Relaxed structures from a DFT study of these cases:
- an O vacancy with 2 N in place of 2 O beside it near the interface of amorphous SiO2 on amorphous InGaZnO4
- an O vacancy near the interface of amorphous SiO2 on amorphous InGaZnO4

They can include metastable forms and reference structures, such as a clean host or a free molecule. Learned potentials proposed many of the starting structures, and made any amorphous part.

A periodic cell (Ga20In20N2O147Si35Zn20), relaxed in r2SCAN:
244
Lattice="11 0 0 0 11 0 0 0 26.3236" pbc="T T T"
O 6.9 4.551 0.021
Si 9.347 10.099 0.069
O 4.774 10.304 0.056
O 7.656 9.985 0.179
O 9.798 0.581 0.339
O 6.737 1.9 0.425
Zn 0.498 5.817 0.519
O 1.597 7.497 0.518
Zn 8.849 2.151 0.589
O 4.659 3.773 0.594
Ga 6.299 0.159 0.734
O 2.182 2.505 0.718
O 2.127 10.43 0.812
In 5.453 5.818 0.974
O 9.602 6.056 0.969
O 6.711 7.477 1.136
O 10.068 9.089 1.142
In 8.718 7.619 1.874
Ga 0.968 8.778 1.885
Zn 3.016 3.903 1.956
O 9.052 3.271 2.137
O 1.101 4.767 2.129
In 1.927 1.03 2.201
O 6.066 10.8 2.497
O 4.289 5.447 2.684
Zn 4.625 9.414 2.716
Ga 10.714 3.653 2.778
O 2.743 8.499 2.846
O 10.98 7.539 3.077
O 0.768 10.299 3.13
O 6.006 2.867 3.167
O 0.445 2.054 3.27
O 3.533 10.971 3.338
O 3.15 2.582 3.443
Zn 7.875 2.555 3.459
O 8.209 8.642 3.592
Ga 5.537 4.53 3.779
O 7.005 5.649 3.766
Zn 0.849 5.959 3.819
Zn 3.673 7.03 3.775
Zn 7.452 10.362 3.852
In 5.059 1.233 4.023
O 8.576 0.908 4.226
Ga 2.259 9.895 4.17
O 5.149 8.263 4.285
O 10.399 4.598 4.391
In 10.664 0.672 4.64
Zn 6.855 7.464 4.709
In 9.96 8.213 4.803
O 2.4 6.187 4.945
Ga 2.597 2.268 5.187
In 8.444 5.035 5.221
O 6.219 10.941 5.292
O 1.771 0.623 5.39
O 4.779 4.651 5.454
O 7.341 3.242 5.559
O 8.487 7.035 5.718
O 2.65 9.068 5.723
O 10.545 9.909 5.73
O 4.298 1.95 5.918
Zn 5.125 9.358 6.015
Zn 10.919 3.718 6.189
O 0.173 7.074 6.155
O 10.139 1.94 6.287
O 1.885 3.624 6.264
Ga 3.17 5.049 6.313
In 7.95 1.297 6.357
Ga 1.894 7.584 6.519
Ga 5.685 3.598 6.728
O 9.547 4.867 7.09
O 6.232 8.037 7.058
In 2.041 10.557 7.264
O 3.095 6.502 7.425
O 8.184 10.584 7.535
O 6.158 1.951 7.623
Ga 10.114 6.642 7.647
Zn 10.072 9.91 7.62
O 4.282 10.226 7.571
Ga 4.543 1.053 7.687
O 6.619 4.948 7.673
O 3.989 3.992 7.92
Ga 7.577 8.882 7.961
O 2.78 1.348 8.199
O 9.293 8.184 8.244
O 1.577 8.687 8.195
Zn 10.415 1.758 8.316
O 0.354 0.079 8.422
O 8.514 2.346 8.411
Ga 8.217 4.211 8.355
Zn 5.654 6.66 8.358
Ga 2.397 3.101 8.511
O 0.501 6.118 8.795
O 0.586 3.294 8.871
Ga 6.882 1.674 9.394
In 2.321 7.045 9.405
O 4.376 7.7 9.534
O 5.098 0.791 9.672
O 6.936 9.09 9.704
In 4.838 9.676 9.703
Zn 4.817 4.233 9.817
Ga 10.758 4.734 9.779
N 8.959 5.197 9.765
Zn 0.965 9.689 9.992
O 6.619 3.4 10.122
O 3.197 3.09 10.29
O 6.059 5.979 10.406
O 3.351 5.644 10.656
O 2.915 10.193 10.725
O 7.647 0.762 10.8
O 10.348 10.478 10.763
Ga 7.529 5.025 10.899
In 3.262 1.184 11.015
In 8.396 9.837 10.982
O 1.47 8.05 11.125
Ga 4.685 6.756 11.36
O 9.702 2.551 11.477
O 0.534 4.998 11.454
Zn 2.34 4.251 11.578
Ga 10.633 0.987 11.812
O 1.328 1.686 11.962
In 7.703 2.411 12.069
O 4.737 8.478 12.107
O 5.635 2.353 12.431
In 0.376 6.852 12.542
O 7.539 4.482 12.648
Zn 10.425 3.889 12.656
In 2.709 9.034 12.701
O 7.507 9.403 12.817
O 3.562 0.954 13.148
O 4.593 5.677 13.128
N 10.183 8.372 13.199
O 9.847 0.1 13.318
O 2.476 4.155 13.521
O 2.275 6.877 13.502
Si 5.052 1.414 13.647
Ga 5.735 9.114 13.577
O 10.106 5.491 13.706
O 1.27 10.137 13.694
O 5.931 0.048 13.785
Zn 8.497 7.931 13.797
Si 10.705 9.799 13.915
Zn 7.894 0.056 13.965
In 1.881 2.036 14.01
In 5.883 4.131 13.96
Si 3.16 5.594 13.966
O 10.826 2.668 14.139
O 8.169 1.998 14.171
O 6.697 7.706 14.504
O 4.068 9.152 14.561
O 5.029 2.449 14.864
Si 9.484 2.478 15.033
Si 9.731 5.379 15.273
O 10.195 9.868 15.512
O 9.098 3.935 15.636
O 6.35 5.216 15.58
O 3.459 5.6 15.556
O 8.648 6.554 15.634
Si 6.995 6.638 15.728
O 2.106 2.009 15.989
O 0.076 5.596 16.132
Si 4.033 9.636 16.122
O 9.82 1.423 16.208
O 5.365 10.526 16.34
O 7.885 10.732 16.428
O 2.726 10.492 16.5
Si 9.521 10.879 16.576
Si 2.473 0.978 17.141
O 4.433 3.703 17.125
Si 3.594 5.057 17.079
O 6.595 7.332 17.122
O 4.173 8.412 17.155
Si 6.515 0.131 17.266
O 6.33 1.728 17.427
Si 0.584 5.428 17.647
O 2.092 4.853 17.668
Si 5.207 7.454 17.945
O 3.797 1.367 18.015
Si 4.98 2.469 17.977
O 4.405 6.066 18.058
O 9.988 10.621 18.091
O 1.278 0.898 18.225
O 0.563 6.921 18.286
O 10.582 4.462 18.482
O 6.508 10.467 18.743
Si 10.91 0.621 18.997
O 10.052 1.974 19.246
O 5.705 8.039 19.381
O 5.369 3.011 19.462
O 2.585 8.059 19.605
Si 10.331 3.48 19.744
Si 1.151 7.31 19.727
Si 5.854 9.576 19.921
O 4.319 9.946 20.313
O 3.115 3.917 20.442
O 0.233 10.941 20.415
O 0.157 8.31 20.518
O 1.352 5.949 20.56
O 0.645 3.434 20.678
Si 4.698 3.796 20.689
O 9.1 4.018 20.672
O 5.236 5.321 20.858
Si 3.317 8.799 20.856
Si 1.768 4.493 21.096
Si 0.588 9.663 21.316
O 6.698 9.765 21.273
O 4.04 7.64 21.746
O 2.162 9.553 21.695
O 4.955 2.987 22.063
Si 5.005 6.38 22.06
Si 8.82 3.924 22.263
O 6.473 6.933 22.4
O 7.538 2.996 22.55
O 1.925 4.667 22.692
O 10.815 9.789 22.706
O 8.882 8.02 22.816
Si 6.742 10.349 22.8
O 6.058 0.81 22.92
Si 6.106 2.411 23.031
O 10.162 3.396 22.991
O 8.544 5.387 22.96
O 8.327 10.591 23.096
Si 7.851 6.847 23.195
O 4.375 5.543 23.324
Si 9.42 9.447 23.395
O 6.09 9.332 23.848
Si 2.928 5.038 23.893
O 5.784 2.889 24.548
Si 10.579 3.433 24.562
O 2.382 6.332 24.726
O 0.751 2.35 24.812
O 2.991 3.683 24.793
O 7.588 6.884 24.806
O 9.683 9.38 24.977
O 3 0.91 25.118
O 10.918 4.931 25.136
O 2.87 9.076 25.07
O 9.145 3.177 25.318
Si 2.259 2.357 25.425
In 8.72 5.263 25.645
In 6.221 8.439 25.646
Si 2.794 7.566 25.705
Si 3.176 10.467 25.893
Si 5.96 3.221 26.121
O 4.346 7.267 26.186

A periodic cell (Ga20In20N2O147Si35Zn20, charge +1, net moment 1 μB), relaxed in r2SCAN:
244
Lattice="11 0 0 0 11 0 0 0 26.3236" pbc="T T T"
O 6.911 4.536 0.019
Si 9.358 10.075 0.089
O 4.782 10.286 0.087
O 7.663 9.95 0.173
O 9.797 0.555 0.391
O 6.762 1.883 0.424
O 1.612 7.477 0.501
Zn 8.88 2.148 0.599
O 4.678 3.737 0.604
Zn 0.486 5.814 0.57
Ga 6.329 0.142 0.73
O 2.203 2.485 0.746
O 2.125 10.393 0.819
In 5.434 5.8 0.914
O 9.578 6.051 0.986
O 6.645 7.496 1.155
O 10.059 9.06 1.174
In 8.648 7.612 1.851
Ga 1.028 8.757 1.86
Zn 3.067 3.876 1.97
In 1.983 0.997 2.213
O 9.128 3.247 2.167
O 1.154 4.747 2.155
O 6.15 10.792 2.506
O 4.374 5.426 2.687
Zn 4.741 9.374 2.708
Ga 10.795 3.611 2.805
O 2.866 8.466 2.817
O 0.116 7.495 3.049
O 6.108 2.857 3.193
O 0.84 10.24 3.161
O 0.526 2.017 3.312
O 3.613 10.956 3.312
Zn 7.963 2.476 3.462
O 3.232 2.567 3.469
O 8.258 8.572 3.645
Ga 5.633 4.531 3.77
Zn 3.806 7.019 3.772
O 7.086 5.668 3.861
Zn 0.947 5.929 3.857
Zn 7.522 10.316 3.853
In 5.125 1.224 4.019
Ga 2.375 9.837 4.13
O 8.664 0.848 4.239
O 5.267 8.254 4.318
O 10.496 4.54 4.439
In 10.75 0.628 4.675
In 10.088 8.209 4.715
Zn 6.964 7.449 4.882
O 2.537 6.16 4.953
Ga 2.673 2.238 5.204
In 8.536 4.962 5.206
O 6.302 10.941 5.299
O 1.852 0.597 5.41
O 4.864 4.599 5.444
O 7.428 3.182 5.616
O 2.803 9.053 5.694
O 8.719 6.964 5.784
O 10.575 9.866 5.755
O 4.377 1.922 5.951
O 0.334 7.033 6.041
Zn 5.195 9.376 6.023
Zn 10.973 3.647 6.233
O 10.188 1.878 6.327
O 1.954 3.593 6.303
Ga 3.269 5.006 6.304
In 7.992 1.201 6.363
Ga 2.048 7.554 6.469
Ga 5.743 3.517 6.706
O 6.342 8.019 7.041
O 9.573 4.807 7.142
In 2.147 10.513 7.255
O 3.297 6.488 7.423
Ga 10.119 6.668 7.406
Zn 10.121 9.829 7.644
O 4.369 10.195 7.619
O 8.234 10.538 7.611
Ga 4.61 1.018 7.749
O 6.233 1.896 7.666
O 6.62 4.906 7.683
O 4.044 3.956 7.906
O 1.633 8.624 8.077
Ga 7.622 8.845 8.096
O 2.837 1.319 8.248
Zn 5.399 6.688 8.158
Zn 10.461 1.664 8.338
Ga 8.189 4.114 8.296
O 9.334 8.1 8.284
O 0.445 0.006 8.396
O 8.579 2.292 8.472
Ga 2.437 3.083 8.466
O 0.456 6.14 8.702
O 0.616 3.264 8.85
Ga 6.964 1.596 9.439
In 2.28 7.101 9.383
O 4.377 7.739 9.541
O 5.143 0.783 9.726
Ga 10.844 4.742 9.697
Zn 4.841 4.226 9.771
O 7.037 9.07 9.849
In 4.929 9.679 9.84
N 8.944 4.948 9.867
Zn 0.979 9.819 10.029
O 6.657 3.353 10.128
O 3.209 3.151 10.271
O 5.966 5.904 10.415
O 3.244 5.723 10.652
O 2.916 10.241 10.744
O 10.356 10.661 10.691
O 7.661 0.713 10.896
In 3.232 1.24 10.989
Ga 7.391 4.951 10.951
O 1.418 8.138 11.071
In 8.518 9.804 11.215
Ga 4.624 6.778 11.339
O 0.475 5.077 11.411
O 9.599 2.697 11.452
Zn 2.285 4.285 11.551
Ga 10.585 1.15 11.76
O 1.284 1.84 11.917
In 7.635 2.363 12.145
O 4.717 8.522 12.084
O 5.547 2.409 12.431
In 0.305 6.959 12.469
Zn 10.335 4.015 12.642
O 7.494 4.476 12.697
In 2.678 9.091 12.689
N 9.96 8.5 12.898
O 7.436 9.503 13.003
O 3.442 1.008 13.129
O 4.509 5.737 13.117
O 9.753 0.205 13.21
O 2.377 4.246 13.501
O 2.183 6.958 13.483
Si 4.925 1.475 13.638
Ga 5.665 9.144 13.607
O 1.143 10.1 13.617
O 10.089 5.615 13.713
O 5.786 0.116 13.799
Zn 8.423 7.93 13.831
Si 10.561 9.87 13.762
In 1.82 2.164 13.995
In 5.78 4.18 13.968
Si 3.072 5.674 13.954
Zn 7.733 0.109 14.145
O 10.742 2.733 14.078
O 8.086 2.031 14.229
O 6.573 7.646 14.455
O 3.995 9.17 14.556
O 4.864 2.522 14.841
Si 9.439 2.526 15.024
Si 9.69 5.446 15.276
O 10.029 9.864 15.363
O 3.397 5.656 15.539
O 9.073 3.991 15.619
O 6.329 5.191 15.607
O 8.578 6.62 15.588
Si 6.909 6.644 15.713
O 2.007 2.07 15.975
O 9.817 1.431 16.149
Si 3.966 9.669 16.118
O 0.007 5.672 16.162
O 5.328 10.517 16.337
O 2.674 10.559 16.448
O 7.83 10.789 16.393
Si 9.48 10.89 16.505
Si 2.415 1.036 17.113
O 4.387 3.753 17.106
Si 3.533 5.097 17.064
O 6.508 7.374 17.084
O 4.081 8.453 17.162
Si 6.458 0.162 17.264
O 6.271 1.76 17.378
O 2.036 4.864 17.644
Si 0.53 5.443 17.668
Si 5.133 7.496 17.935
O 3.748 1.415 17.974
Si 4.934 2.514 17.951
O 4.337 6.107 18.045
O 9.981 10.608 17.999
O 1.24 0.925 18.211
O 0.524 6.92 18.336
O 10.54 4.445 18.477
O 6.474 10.51 18.742
Si 10.869 0.604 18.958
O 10.001 1.95 19.228
O 5.353 3.038 19.432
O 5.668 8.075 19.357
O 2.562 8.052 19.639
Si 10.303 3.453 19.739
Si 1.137 7.286 19.774
Si 5.825 9.603 19.919
O 4.292 9.967 20.322
O 3.102 3.874 20.441
O 0.181 10.886 20.356
O 1.353 5.91 20.576
O 0.14 8.265 20.584
O 0.631 3.393 20.652
Si 4.69 3.808 20.676
O 9.096 4.003 20.691
O 5.188 5.348 20.833
Si 3.296 8.817 20.876
Si 1.754 4.444 21.096
Si 0.557 9.657 21.318
O 6.686 9.771 21.265
O 2.134 9.58 21.7
O 4.038 7.67 21.767
O 4.991 3.009 22.045
Si 4.985 6.388 22.058
Si 8.833 3.914 22.286
O 6.466 6.909 22.405
O 7.564 2.972 22.581
O 1.913 4.597 22.695
O 10.779 9.826 22.699
O 8.872 8.015 22.84
Si 6.715 10.344 22.799
O 6.038 0.808 22.907
Si 6.114 2.407 23.027
O 10.186 3.405 23.009
O 8.544 5.376 22.992
O 8.291 10.575 23.137
Si 7.841 6.838 23.208
O 4.353 5.532 23.308
Si 9.406 9.448 23.413
O 6.038 9.328 23.834
Si 2.912 5.019 23.883
O 5.782 2.874 24.548
Si 10.595 3.426 24.582
O 2.353 6.332 24.68
O 0.762 2.34 24.844
O 2.991 3.687 24.821
O 7.57 6.88 24.821
O 9.712 9.379 24.991
O 3.013 0.9 25.147
O 2.878 9.07 25.063
O 10.926 4.92 25.176
O 9.155 3.164 25.326
Si 2.272 2.35 25.448
In 8.732 5.256 25.637
In 6.196 8.437 25.627
Si 2.787 7.547 25.665
Si 3.185 10.448 25.903
Si 5.978 3.198 26.117
O 4.341 7.232 26.126

A periodic cell (Ga20In20N2O147Si35Zn20, charge +1, net moment 1 μB), relaxed in r2SCAN:
244
Lattice="11 0 0 0 11 0 0 0 26.3236" pbc="T T T"
O 6.882 4.573 0.017
Si 9.331 10.122 0.092
O 4.745 10.318 0.084
O 7.639 10.01 0.192
O 9.787 0.597 0.4
O 6.72 1.925 0.434
Zn 0.478 5.835 0.521
O 1.574 7.516 0.521
Zn 8.831 2.172 0.586
O 4.642 3.795 0.591
Ga 6.28 0.184 0.732
O 2.156 2.526 0.717
O 2.092 10.443 0.814
In 5.431 5.841 0.96
O 9.581 6.066 0.988
O 6.684 7.503 1.152
O 10.04 9.096 1.16
Zn 3.008 3.918 1.942
In 8.683 7.628 1.889
Ga 0.936 8.796 1.878
O 9.047 3.283 2.146
O 1.091 4.788 2.138
In 1.893 1.048 2.191
O 6.043 10.836 2.5
O 4.281 5.468 2.684
Zn 4.596 9.44 2.679
Ga 10.705 3.674 2.784
O 2.71 8.517 2.843
O 10.964 7.559 3.091
O 0.733 10.318 3.14
O 6.003 2.902 3.183
O 0.453 2.091 3.311
O 3.501 10.99 3.334
O 3.148 2.6 3.433
Zn 7.864 2.56 3.449
O 8.188 8.648 3.627
Ga 5.527 4.566 3.784
O 6.989 5.693 3.812
Zn 0.843 5.98 3.809
Zn 3.659 7.051 3.754
Zn 7.416 10.37 3.848
In 5.029 1.262 4.002
O 8.555 0.914 4.232
Ga 2.236 9.904 4.159
O 5.126 8.296 4.258
O 10.385 4.621 4.401
In 10.641 0.682 4.638
Zn 6.829 7.492 4.768
In 9.955 8.242 4.807
O 2.39 6.217 4.95
Ga 2.558 2.286 5.16
In 8.436 5.06 5.224
O 6.187 10.973 5.29
O 1.741 0.641 5.398
O 4.76 4.67 5.461
O 7.327 3.266 5.584
O 2.617 9.092 5.728
O 8.505 7.06 5.778
O 10.544 9.93 5.769
O 4.258 1.969 5.908
Zn 5.058 9.389 5.965
Zn 10.893 3.719 6.179
O 0.167 7.104 6.166
In 7.914 1.302 6.345
O 10.118 1.938 6.302
O 1.859 3.635 6.258
Ga 3.144 5.052 6.305
Ga 1.896 7.587 6.501
Ga 5.67 3.606 6.714
O 6.173 8.016 6.978
O 9.528 4.877 7.105
In 1.957 10.575 7.256
O 3.075 6.501 7.434
O 4.239 10.234 7.544
O 8.126 10.578 7.531
Ga 4.49 1.062 7.643
O 6.111 1.952 7.615
Ga 10.071 6.674 7.618
Zn 10.013 9.929 7.635
O 6.575 4.952 7.697
O 3.956 3.993 7.929
Ga 7.527 8.851 7.876
O 2.735 1.338 8.209
O 1.57 8.708 8.224
Zn 10.378 1.779 8.32
Ga 8.19 4.22 8.349
Zn 5.569 6.651 8.303
O 9.241 8.198 8.278
O 8.471 2.35 8.404
O 0.286 0.076 8.504
Ga 2.372 3.099 8.509
O 0.442 6.163 8.817
O 0.564 3.306 8.865
Ga 6.832 1.673 9.367
In 2.28 7.043 9.406
O 4.34 7.678 9.531
O 6.84 9.044 9.614
In 4.766 9.667 9.625
O 5.054 0.777 9.664
Zn 4.8 4.222 9.8
Ga 10.731 4.744 9.758
N 8.926 5.158 9.796
Zn 0.935 9.678 9.982
O 6.587 3.371 10.141
O 3.179 3.077 10.298
O 6.007 5.928 10.411
O 3.279 5.665 10.69
O 2.887 10.161 10.742
O 7.615 0.744 10.754
In 8.293 9.821 10.825
Ga 7.485 4.991 10.907
O 10.307 10.3 10.914
In 3.268 1.16 11.004
O 1.417 8.049 11.185
O 0.516 4.936 11.447
Ga 4.659 6.734 11.357
O 9.707 2.434 11.51
Zn 2.34 4.223 11.589
Ga 10.632 0.879 11.858
O 1.326 1.576 11.992
In 7.697 2.377 12.046
O 4.749 8.446 12.111
O 5.644 2.319 12.431
In 0.459 6.763 12.544
Zn 10.409 3.832 12.641
O 7.556 4.439 12.657
In 2.743 9.046 12.71
O 7.599 9.313 12.755
O 3.591 0.905 13.143
O 4.604 5.634 13.132
O 9.905 0.003 13.441
O 2.473 4.133 13.533
O 2.302 6.86 13.533
N 10.329 8.309 13.532
Si 5.084 1.359 13.636
Ga 5.75 9.076 13.565
O 10.13 5.497 13.681
O 5.991 10.989 13.713
Zn 8.509 7.953 13.836
O 1.368 10.14 13.829
Zn 7.931 0.011 13.972
In 1.908 2.003 14.019
In 5.895 4.082 13.969
Si 3.183 5.562 13.983
O 10.838 2.645 14.143
O 8.201 1.949 14.156
Si 10.836 9.862 14.161
O 6.705 7.735 14.54
O 4.085 9.149 14.556
O 5.079 2.374 14.869
Si 9.492 2.462 15.034
Si 9.746 5.372 15.255
O 9.094 3.935 15.594
O 6.364 5.207 15.56
O 3.48 5.58 15.566
O 8.659 6.56 15.576
Si 7.001 6.626 15.736
O 10.321 9.885 15.714
O 2.111 1.964 15.994
O 0.077 5.606 16.123
Si 4.062 9.626 16.123
O 9.82 1.442 16.241
O 5.387 10.54 16.303
O 7.906 10.728 16.433
O 2.75 10.458 16.531
Si 9.522 10.92 16.687
O 4.426 3.683 17.121
Si 3.6 5.046 17.096
O 4.243 8.397 17.141
Si 2.477 0.947 17.163
O 6.639 7.282 17.153
Si 6.518 0.128 17.267
O 6.331 1.722 17.446
Si 0.588 5.461 17.648
O 2.089 4.864 17.666
O 3.796 1.353 18.034
Si 4.976 2.46 17.996
Si 5.242 7.432 17.966
O 4.421 6.053 18.068
O 1.262 0.866 18.224
O 9.923 10.687 18.215
O 0.585 6.965 18.257
O 10.569 4.521 18.486
O 6.512 10.441 18.727
Si 10.916 0.673 19.066
O 10.075 2.039 19.267
O 5.729 8.028 19.397
O 5.357 3.022 19.472
O 2.603 8.093 19.589
Si 1.157 7.366 19.706
Si 10.331 3.549 19.762
Si 5.874 9.569 19.931
O 4.343 9.949 20.318
O 3.12 3.99 20.433
O 0.263 0.023 20.488
O 0.167 8.388 20.474
O 1.337 6.01 20.553
O 0.65 3.5 20.683
Si 4.696 3.82 20.699
O 9.095 4.079 20.683
O 5.272 5.328 20.881
Si 3.33 8.809 20.858
Si 1.773 4.561 21.094
Si 0.607 9.7 21.336
O 6.723 9.776 21.275
O 4.039 7.638 21.74
O 2.18 9.565 21.702
O 4.925 2.996 22.068
Si 5.016 6.392 22.075
Si 8.806 3.961 22.273
O 6.472 6.968 22.422
O 7.514 3.041 22.54
O 1.927 4.722 22.689
O 10.836 9.783 22.729
O 8.887 8.044 22.84
Si 6.759 10.373 22.8
O 6.071 0.833 22.902
Si 6.093 2.432 23.026
O 10.145 3.416 22.993
O 8.537 5.414 22.995
O 8.344 10.617 23.094
Si 7.849 6.879 23.219
O 4.38 5.561 23.341
Si 9.431 9.472 23.411
Si 2.928 5.06 23.9
O 6.099 9.371 23.858
O 5.771 2.897 24.548
Si 10.562 3.448 24.563
O 2.376 6.345 24.741
O 0.732 2.363 24.811
O 2.974 3.696 24.787
O 7.581 6.918 24.829
O 9.683 9.424 24.996
O 2.983 0.926 25.127
O 10.9 4.944 25.146
O 2.849 9.095 25.074
O 9.126 3.191 25.318
Si 2.239 2.374 25.422
In 8.709 5.281 25.65
Si 2.775 7.587 25.711
In 6.21 8.465 25.651
Si 3.15 10.483 25.9
Si 5.943 3.242 26.116
O 4.328 7.3 26.197

A periodic cell (Ga20In20N2O147Si35Zn20, charge +2), relaxed in r2SCAN:
244
Lattice="11 0 0 0 11 0 0 0 26.3236" pbc="T T T"
O 6.902 4.556 0.017
Si 9.342 10.106 0.092
O 4.742 10.297 0.11
O 7.649 9.994 0.191
O 9.806 0.574 0.43
O 6.741 1.91 0.437
Zn 8.858 2.157 0.535
Zn 0.481 5.827 0.511
O 1.588 7.497 0.508
O 4.663 3.769 0.59
Ga 6.291 0.168 0.722
O 2.159 2.508 0.714
O 2.082 10.411 0.807
In 5.436 5.824 0.927
O 9.579 6.051 0.979
O 6.665 7.504 1.149
O 10.041 9.074 1.163
Ga 0.956 8.787 1.847
Zn 3.033 3.898 1.92
In 8.661 7.614 1.86
O 9.097 3.263 2.109
O 1.115 4.773 2.13
In 1.894 1.024 2.175
O 6.06 10.838 2.501
Zn 4.611 9.433 2.649
O 4.312 5.457 2.674
Ga 10.743 3.653 2.775
O 2.745 8.505 2.831
O 0.008 7.538 3.065
O 0.741 10.293 3.139
O 6.05 2.9 3.212
O 0.487 2.077 3.337
Zn 7.896 2.498 3.347
O 3.51 10.98 3.321
O 3.178 2.592 3.42
O 8.197 8.626 3.628
Zn 3.703 7.043 3.734
Ga 5.551 4.567 3.782
O 7.006 5.705 3.829
Zn 0.88 5.965 3.786
Zn 7.421 10.349 3.845
In 5.036 1.258 3.983
Ga 2.255 9.882 4.143
O 8.563 0.902 4.22
O 5.162 8.298 4.263
O 10.414 4.591 4.404
In 10.647 0.666 4.645
In 9.993 8.245 4.747
Zn 6.859 7.487 4.816
O 2.426 6.21 4.932
Ga 2.56 2.261 5.131
In 8.468 5.031 5.181
O 6.204 10.975 5.292
O 1.742 0.621 5.392
O 4.775 4.668 5.456
O 7.332 3.29 5.666
O 2.655 9.079 5.72
O 8.578 7.033 5.775
O 10.579 9.903 5.765
O 4.257 1.943 5.888
Zn 5.056 9.379 5.96
O 0.195 7.093 6.111
Zn 10.89 3.689 6.191
In 7.88 1.303 6.331
O 10.089 1.92 6.315
O 1.86 3.604 6.251
Ga 3.148 5.032 6.282
Ga 1.914 7.572 6.47
Ga 5.671 3.627 6.731
O 6.218 8.013 6.966
O 9.517 4.878 7.113
In 1.957 10.551 7.241
O 2.996 6.445 7.447
Ga 10.049 6.702 7.51
O 4.269 10.225 7.547
O 8.178 10.589 7.49
Ga 4.485 1.058 7.616
O 6.094 1.964 7.641
Zn 10.033 9.892 7.623
O 6.567 4.988 7.731
O 3.941 3.954 7.882
Ga 7.526 8.908 7.88
O 2.722 1.305 8.176
O 1.558 8.7 8.208
Zn 10.32 1.744 8.329
Ga 8.168 4.199 8.291
O 9.217 8.179 8.275
Ga 2.329 3.064 8.419
Zn 5.692 6.696 8.403
O 0.272 0.069 8.5
O 8.435 2.352 8.452
O 0.523 3.301 8.783
O 0.355 6.21 8.823
Ga 6.752 1.733 9.431
In 2.286 7.023 9.393
O 4.341 7.687 9.507
O 6.838 9.148 9.6
In 4.747 9.684 9.649
O 5.013 0.805 9.69
Ga 10.774 4.729 9.728
Zn 4.676 4.192 9.751
N 8.922 4.908 9.875
Zn 0.928 9.648 9.978
O 6.451 3.473 10.124
O 3.063 3.058 10.237
O 6.239 6.238 10.466
O 3.423 5.605 10.617
O 2.848 10.156 10.717
O 7.598 0.809 10.778
Ga 7.405 4.968 10.949
In 8.275 9.877 10.868
O 10.306 10.322 10.885
In 3.204 1.159 10.983
O 1.444 8.005 11.143
O 0.543 4.959 11.414
Ga 4.723 6.76 11.351
O 9.729 2.449 11.519
Zn 2.368 4.247 11.573
Ga 10.635 0.873 11.887
O 1.315 1.591 12.011
O 4.736 8.486 12.09
In 7.749 2.355 12.156
O 5.674 2.331 12.436
In 0.424 6.792 12.546
Zn 10.489 3.822 12.646
O 7.547 4.419 12.681
In 2.731 9.033 12.708
O 7.571 9.341 12.769
O 3.592 0.901 13.103
O 4.615 5.652 13.107
O 9.856 0.003 13.423
O 2.489 4.14 13.504
O 2.304 6.861 13.491
N 10.28 8.305 13.453
Si 5.076 1.361 13.613
Ga 5.738 9.084 13.565
O 5.99 0.002 13.723
O 10.165 5.463 13.678
Zn 8.498 7.96 13.79
O 1.325 10.124 13.769
In 1.931 2.002 14.032
In 5.87 4.083 13.992
Si 3.19 5.575 13.963
Zn 7.909 0.011 14.129
O 10.851 2.628 14.146
Si 10.788 9.814 14.099
O 8.207 1.959 14.225
O 6.712 7.712 14.495
O 4.084 9.144 14.553
O 5.024 2.372 14.85
Si 9.523 2.472 15.073
Si 9.772 5.385 15.259
O 3.497 5.576 15.541
O 9.137 3.945 15.622
O 6.371 5.206 15.565
O 8.666 6.554 15.56
Si 7.015 6.627 15.719
O 10.312 9.88 15.672
O 2.109 1.984 16.005
O 0.102 5.637 16.118
Si 4.065 9.626 16.123
O 9.857 1.437 16.26
O 5.407 10.518 16.295
O 7.921 10.743 16.395
O 2.76 10.479 16.502
Si 9.551 10.907 16.674
O 4.438 3.681 17.103
Si 3.616 5.048 17.08
O 6.638 7.317 17.113
O 4.228 8.401 17.145
Si 2.482 0.954 17.165
Si 6.53 0.126 17.259
O 6.335 1.719 17.422
O 2.108 4.873 17.649
Si 0.605 5.468 17.645
O 3.805 1.356 18.028
Si 4.986 2.463 17.987
O 4.448 6.051 18.043
Si 5.25 7.441 17.951
O 1.268 0.852 18.221
O 9.934 10.665 18.203
O 0.598 6.963 18.271
O 10.589 4.509 18.465
O 6.543 10.439 18.716
Si 10.918 0.66 19.061
O 10.077 2.029 19.252
O 5.751 8.027 19.379
O 5.378 3.026 19.457
O 2.621 8.084 19.596
Si 10.345 3.539 19.743
Si 1.176 7.356 19.72
Si 5.897 9.566 19.92
O 4.365 9.947 20.304
O 3.136 3.975 20.418
O 0.261 0.013 20.484
O 0.187 8.376 20.492
O 1.357 5.996 20.56
O 0.666 3.482 20.66
Si 4.713 3.82 20.686
O 9.114 4.082 20.668
O 5.276 5.334 20.868
Si 3.349 8.815 20.855
Si 1.788 4.538 21.082
Si 0.625 9.699 21.337
O 6.745 9.768 21.266
O 4.06 7.648 21.745
O 2.202 9.58 21.695
O 4.949 3.001 22.058
Si 5.027 6.392 22.068
Si 8.827 3.959 22.257
O 6.487 6.959 22.42
O 7.538 3.037 22.53
O 1.943 4.68 22.681
O 10.857 9.783 22.734
O 8.904 8.038 22.843
Si 6.775 10.37 22.789
O 6.088 0.831 22.883
Si 6.116 2.429 23.01
O 10.172 3.417 22.972
O 8.556 5.406 22.999
O 8.357 10.61 23.098
Si 7.865 6.873 23.211
O 4.39 5.554 23.332
Si 9.449 9.468 23.408
Si 2.941 5.041 23.886
O 6.101 9.379 23.852
O 5.796 2.883 24.54
Si 10.582 3.438 24.54
O 2.376 6.326 24.723
O 0.746 2.35 24.802
O 2.991 3.684 24.791
O 7.59 6.911 24.826
O 9.701 9.421 24.997
O 2.993 0.908 25.136
O 10.91 4.93 25.143
O 2.859 9.079 25.064
O 9.138 3.176 25.284
Si 2.252 2.361 25.415
In 8.723 5.268 25.623
In 6.213 8.45 25.627
Si 2.783 7.565 25.688
Si 3.152 10.461 25.897
Si 5.965 3.224 26.106
O 4.337 7.278 26.169
